Computed values

ordered VW0.5Mo0.5O4 [P-6m2, hexagonal] by LDA+U => net magnetic moment μ 0.18 μB per atom
AlFeLiF6 [P321, trigonal] by r²SCAN => net magnetic moment μ 0.44 μB per atom
VSeTe [P-6m2, hexagonal], ordering with P-6m2 symmetry, 30% of pairs unlike by PBE+D3(BJ) => net magnetic moment μ 0.27 μB per atom
CrCoAs [P4/nmm] by LDA => net magnetic moment μ 0.62 μB per atom
Fe2SbO5 [I4_1/amd, tetragonal] by PBE => net magnetic moment μ 0.00 μB per atom
VCrCN [P4/mmm, tetragonal] by LAK (remark: doubtful) => net magnetic moment μ 0.47 μB per atom
MnRb2Se2 [Ibam, orthorhombic], (100) plane strained biaxially by +2.4%, remaining dimensions unchanged by PBE => net magnetic moment μ 1.00 μB per atom
ReMoTe4 [P-6m2, hexagonal] by rVV10 => net magnetic moment μ 0.08 μB per atom
Co3Fe [Cmmm, orthorhombic], +2.25% uniaxial deformation along [001] by PBE => net magnetic moment μ 1.85 μB per atom
CuPtCo [P3m1, trigonal], (0001) biaxial strain, ε = +0.8% by LDA => net magnetic moment μ 0.61 μB per atom
Ga2InGdO6 [Cm, monoclinic] by PBE => net magnetic moment μ 0.70 μB per atom
ZnCoGeO4 [Pnma, orthorhombic] by r²SCAN => net magnetic moment μ 0.00 μB per atom
FeAg2Si2O6 [Fdd2, orthorhombic] by r²SCAN => net magnetic moment μ 0.36 μB per atom
ZrCrN2 [P4/mmm], +2.25% biaxial strain in the (001) plane by PBEsol => net magnetic moment μ 0.73 μB per atom
VGeO4 [I4_1md, tetragonal] by PBEsol => net magnetic moment μ 0.17 μB per atom
TiCrO4 [Pmn21] by r²SCAN => net magnetic moment μ 0.33 μB per atom
Ni10YLa [Pmmm, orthorhombic] by PBE => net magnetic moment μ 0.25 μB per atom
VHg2O4 [Fd-3m, cubic] by PBE+U => net magnetic moment μ 0.00 μB per atom
calcite-type FeCO3, (11-20) biaxial strain, ε = -1% by PBEsol => net magnetic moment μ 0.80 μB per atom
Ba2Cr2SiO7 [P21] by PBE+U => net magnetic moment μ 0.50 μB per atom
ScV3As5 [P-62m] by PBE => net magnetic moment μ 0.30 μB per atom
AgCo [P-6m2, hexagonal], -3% uniaxial deformation along [11-20] by PBE => net magnetic moment μ 0.87 μB per atom
Mn2PtPd5 [P4/mmm] by PBEsol => net magnetic moment μ 1.06 μB per atom
TiAl3-type Pd3V, (001) biaxial strain, ε = -1.2% by revPBE => net magnetic moment μ 0.17 μB per atom